First-principles data

ZnMnSn2O6 (space group R3) by r2SCAN+U → Zn phonon band center 158 1/cm, Mn phonon band center 191 1/cm, Sn phonon band center 210 1/cm, O phonon band center 440 1/cm
LiBa4CuO4(CO3)2 (space group I-42m) by DFT-r2SCAN → Li phonon band center 240 1/cm, Ba phonon band center 107 1/cm, Cu phonon band center 277 1/cm, C phonon band center 995 1/cm, O phonon band center 427 1/cm
Bi2GeSe4 (space group R3m, No. 160) by r2SCAN+rVV10 → Bi phonon band center 76 1/cm, Ge phonon band center 117 1/cm, Se phonon band center 121 1/cm
KZnP (space group P63/mmc, No. 194) by DFT-r2SCAN → K phonon band center 117 1/cm, Zn phonon band center 152 1/cm, P phonon band center 246 1/cm
Mg6ZrO8 (space group Fm-3m, No. 225) by DFT-r2SCAN → Mg phonon band center 311 1/cm, Zr phonon band center 253 1/cm, O phonon band center 429 1/cm
trigonal Y2O2S by DFT-r2SCAN → Y phonon band center 187 1/cm, O phonon band center 411 1/cm, S phonon band center 242 1/cm
CaHf(SO4)3 (space group R3c, No. 161) by DFT-r2SCAN → Ca phonon band center 234 1/cm, Hf phonon band center 161 1/cm, S phonon band center 699 1/cm, O phonon band center 504 1/cm
AuIn3O6 (space group P-1) by DFT-r2SCAN → Au phonon band center 161 1/cm, In phonon band center 166 1/cm, O phonon band center 438 1/cm